La3Pt2Ge2 in Immm / r²SCAN+rVV10 / ΔEf: -1.08 eV per atom
1T-stannic selenide in P-3m1 / RPA@r²SCAN / ΔEf: -0.43 eV per atom; vs experiment: formation enthalpy = -124.7 kJ/mol (298 K)